First-principles data

compound & space group & system & theory & remark & result \\
\hline
Ir (iridium) & Fm-3m & Ti on Ir's site at the 1/2⟨110⟩ 60° dislocation, dislocation with b = 1/2⟨110⟩ lying along ⟨110⟩ in the (111) slip plane, defect–image distance 8.1 Å along the line & r2SCAN on PBEsol geometries & this method missed its lab check in other metals & dislocation binding energy E_b (E_b > 0 means attraction) 0.54 eV \\
ordered Hf0.5Zr0.5O2 & P-1 & As dopant on an O site, ordered alloy, Wyckoff position 2i with 1 Hf, 2 Zr and 1 O neighbors at an average distance of 2.20 Å & DD-RSH-CAM & - & closest arsenic–hafnium distance, charge state -3 2.47 Å; off-center displacement of As (charge state -3) 1.35 Å \\
clean β-Si3N4(0001) surface & - & F atom (bonded to Si of the surface; one of 3 alike) of reacted ClF3 (split into Cl (on N) and 3 × F (on Si)), coverage 0.67 × 10¹⁴ cm⁻² & HSE06 ΔSCF on r2SCAN+rVV10 geometries & not checked against measurements; the surface is metastable, as it has a lower form; other products may be lower & E_B(F 1s) minus mean E_B of the 3 F bonded to Cl in gaseous ClF3 -1.59 eV \\
amorphous In-Ga oxide (In:Ga = 1:1) & - & metal with a share of the trapped electrons at an O vacancy holding one H (charge -1; with two electrons trapped on metals) & r2SCAN ΔSCF & not checked against measurements; a learned potential made the glass; some sites may ionize in a larger cell; some sites aren't minima in HSE06; some sites include a lasting rearrangement of the glass; most sites are probably less stable than at charge +1 & dispersion (1 s.d.) of gallium 2p core-level shifts among the 24 such sites occupied by gallium 0.32 eV; dispersion (1 s.d.) of indium 3d core-level shifts among the 36 such sites occupied by indium 0.28 eV \\
clean (-111) face of ZrO2 in the monoclinic phase & - & Sn atom (bonded to 4 N, and to 2 O of the surface) of intact adsorbed Sn(NMe2)4, coverage 0.75 × 10¹⁴ cm⁻² & r2SCAN ΔSCF on r2SCAN+rVV10 geometries & its lab check passed, but had no case like this; its calibration, in a metal, may not carry over & Sn 3d5/2 core-level binding energy (CLBE, from the surface's pre-adsorption vacuum level, aligned to one measured peak) 490.92 eV \\
amorphous Ga-Zn oxide (Ga:Zn = 1:2) & - & O atom (bonded to 2 Ga and 2 Zn; to 1 Ga and 2 Zn without the defect; 3.75 Å from the defect) at an O vacancy (charge +2; the missing O was bonded to 1 Ga and 2 Zn; nearest metals Ga at 1.9 Å, Zn at 2.6 Å, Zn at 3.0 Å, Ga at 3.0 Å and Zn at 3.6 Å) & r²SCAN & not checked against measurements; a learned potential made the glass; without the cell's charged background, about 0.2 eV higher per unit of positive charge; with the core hole its sign may differ & O 1s binding energy shift in the initial-state approximation, relative to the O mean in the pristine film 0.40 eV; ΔE_B(O 1s, initial state) with respect to the same site in the defect-free cell 0.54 eV \\
bare Mo(110) & - & band of the torsion of CH3 bonded to three Mo (one mode per cell) at the reacting site after the step OMe* → O* + CH3* (earlier: OMe is adsorbed alone), 1.1 nm² cell & rev-vdW-DF2 & not checked against measurements; the product may have lower forms & I_IR per cell (E ⊥ surface) 0.0 km/mol \\
amorphous Ga-Zn-O with Ga:Zn = 1:1 & - & Ga atom (with a share of the trapped electrons; neighbours O at 1.89, 1.89 and 1.90 Å; nearest metal Zn at 2.51 Å; 3.22 Å from the defect) at interstitial H (charge -1; as a hydroxyl; nearest metals Zn at 2.5 Å, Ga at 2.5 Å, Zn at 2.5 Å, Ga at 2.6 Å and Ga at 3.0 Å) & HSE06 on r2SCAN geometries & such values missed their lab check; a learned potential made the glass; metals trap two of the electrons; includes a lasting rearrangement of the glass & gallium-71 quadrupolar coupling C_Q -13.9 MHz; EFG tensor asymmetry 0.43 \\
phosphosilicate glass (P/Si molar ratio 0.125, simulated as Si32P4O74) & - & reaction P-O + CH3OH → P-OCH3 + H-O of one molecule with one P-O bond, reacting bond P–O, d = 1.58 Å, one site picked for a low TS, attacked P: 4 O neighbours, leaving O: 1 P, 1 Si neighbours at 137° to the bond, initial state with the molecule next to it & r2SCAN+rVV10 & the glass is a bond-switching model & net Bader charge of the phosphorus atom under attack 3.76 e; AIM charge on the departing oxygen atom -1.59 e; net Bader charge on the reacting molecule's O -1.16 e; net Bader charge on the transferring H 0.60 e \\
SiH2I2(ads) → SiHI2(ads) + H(ads) on Mo3Si(110) (Si termination, I precoverage 5.9 nm⁻²) & - & simulation cell of 1.35 nm² in the surface plane & rev-vdW-DF2 & this method missed its lab check on clean surfaces' barriers; the layer rearranges into a higher form than its reference, and a lower one may exist; any barrier to entering the layer is left out & apparent activation energy relative to the gas-phase reactant 0.56 eV \\
C & Fd-3m & B on C's site next to interstitial H, net spin 0 μB at charge 0 and 1 μB at charge -1 & HISS & the pair isn't bound at some charges; one vibration describes it poorly; from an extrapolated curve; such values missed their lab check & HR factor, q = -1, starting at the q = 0 geometry 24 \\
ordered ZnSe0.25S0.75 & P-43m & Sb dopant on a Zn site, alloy with an ordered atomic arrangement & r²SCAN & - & Q_Bader(Sb), q = +2 1.33 e; Q_Bader(Sb), q = +1 1.19 e; Q_Bader(Sb), q = 0 0.85 e; Q_Bader(Sb), q = -1 0.57 e \\
the aqueous cleavage of the Si-N bond of SiF3-N(SiH3)2 (a cluster model of silicon nitride) by water & - & no further explicit waters, etchant at 1 mol/L, associative path & ωB97M-V/SMD//B3LYP-D4 & this method missed its lab check & ΔE_elec of the reactant complex vs. separated reactants -12.9 kJ/mol; electronic energy of the first saddle point (Si–O bond formation) measured from the separated reactants -15.0 kJ/mol; electronic energy of formation of the first intermediate (adduct) from the isolated reactants -17.0 kJ/mol; TS2 electronic energy (H transfer, vs. free reactants) 86.4 kJ/mol; INT2 (adduct) electronic energy relative to infinitely separated reactants -43.1 kJ/mol; electronic energy of TS3 (Si-N bond cleavage) relative to the separated reactants -29.4 kJ/mol \\
CuAl2 (copper dialuminide) & I4/mcm & Cl-O pair (Cl off-centre on a vacant Al site and interstitial O), theta phase, 96-site supercell, separated by 2.80 Å with 1 neighboring host atom in common, Cl and O adjacent to 3 and 3 Al respectively & r²SCAN & - & minimum O-Al distance 1.79 Å \\
bare wurtzite ZnO(10-10) & - & surface Zn atom (bonded to 3 O, and to N of the adsorbate; 0.1 Å above the adsorbate-free surface's top heavy atom; one of 2 alike) beside the adsorbed product of the step ZrCp(NMe2)3 → Zr(C5H5)(NMe2)2* + NMe2*, coverage 0.75 per nm² & HSE06 ΔSCF on r2SCAN+rVV10 geometries & its lab check passed, but had no case like this; its calibration, in a metal, may not carry over; the product may have lower forms & Zn 2p3/2 core-level binding energy (CLBE, from the surface's pre-adsorption vacuum level, aligned to one measured peak) 1025.95 eV \\
amorphous phase of In-Ga-Zn-O with 10:1:1 cation stoichiometry & - & O atom (bonded to 3 In; 2.84 Å from the defect) at an O vacancy (charge +2; the missing O was bonded to 4 In; nearest metals In at 2.1 Å, In at 2.2 Å, In at 2.5 Å, In at 2.6 Å and Zn at 3.4 Å) & r²SCAN & not checked against measurements; a learned potential made the glass; without the cell's charged background, about 0.2 eV higher per unit of positive charge; with the core hole its sign may differ & O 1s binding energy shift in the initial-state approximation, relative to the O mean in the pristine film 0.18 eV; ΔE_B(O 1s, initial state) with respect to the same site in the defect-free cell 0.09 eV \\
luzonite Ga0.75Al0.25As & P-43m & Zn dopant on a Ga site, alloy with an ordered atomic arrangement & DD-RSH-CAM & - & closest zinc–arsenic distance, charge state -1 2.46 Å; off-center displacement of Zn (charge state -1) 0.00 Å \\
antipolar orthorhombic (Pbca) Hf0.5Zr0.5O2 with S on 1.56% of the anion sites & - & fully relaxed, single Hf16Zr16O63S SQS & LDA & not checked against measurements & total energy relative to the ferroelectric orthorhombic phase (Pca21) -17.6 meV per formula unit \\
hydroxylated α-Al2O3(0001), with 15.3 bridging OH per nm² & - & reaction O-H* + SiI4 → O-SiI3* + HI (first ligand exchange), periodic cell with a 1.37 nm² cross section & RPBE//r2SCAN+rVV10 & r2SCAN+rVV10 missed its lab check on barriers & reaction barrier with respect to the adsorbed initial state 1.65 eV; E_TS relative to the separated reactants 1.91 eV; ΔE‡_rev (from an intermediate) 2.06 eV; maximum rise in energy from any state to a later one on the full reaction and desorption profile 1.91 eV \\
substitutional Cu on an Ga site with added H near the amorphous SiO2/amorphous InGaZnO4 interface & - & a-InGaZnO4 side of interface 1, d = 2.8 Å & TASK & one site in one model; one charge is only metastable; the glass itself may hold the carrier; involves a charge at which the stack's own anions bond to each other; a broken-symmetry spin state; not checked against measurements & (+3/+2) charge transition level above the VBM of amorphous InGaZnO4 -0.08 eV \\
diamond cubic elemental silicon & - & defect pair of a substitutional Pt dopant and C at an interstitial site, net spin moment: 0 μB for charge 0, 1 μB for charge -1, metastable defect configuration for charge -1 & DD-r2SCAN & the same atoms are lower as another defect; the spin is unsure; from an extrapolated curve; such barriers missed their lab check, and real ones can be far lower & classical electron trapping barrier from configuration-coordinate potential energy curves, defect charge 0 before capture 0.61 eV \\
amorphous In-Ga-Zn oxide (In:Ga:Zn = 2:3:1) & - & Ga atom (bonded to 4 O; to 5 O without the defect; 3.89 Å from the defect) at an O vacancy holding two H (charge 0; as two H on metals; the missing O was bonded to 2 In and 2 Ga; nearest metals Ga at 2.2 Å, In at 2.3 Å, In at 2.4 Å, Ga at 2.5 Å and In at 3.4 Å) & r²SCAN & such values missed their lab check; a learned potential made the glass & gallium-71 quadrupolar coupling C_Q 27.5 MHz; EFG tensor asymmetry 0.33 \\
amorphous In-Ga oxide (In:Ga = 1:2) & - & In atom (bonded to 5 O at 2.06 to 2.32 Å), defect-free, quenched sample 3 & r2SCAN with semicore states & such values missed their lab check, which had only other elements; a learned potential made the glass & nuclear quadrupole interaction constant C_Q(¹¹⁵In) -149 MHz \\
second transition state in the aqueous cleavage of the Si-N bond of Si(OSiH3)(NH2)2-NHSiH3 (a cluster model of silicon oxynitride) by HF2⁻ with NH4⁺ & - & 3 further explicit waters, etchant at 1 mol/L, its parts already together, associative path; at this point: 2 H transfers & B3LYP-D4/C-PCM & - & Si-N bond distance (bond to the leaving group) 1.720 Å; imaginary-mode frequency ν_i (magnitude) 632 cm-1 \\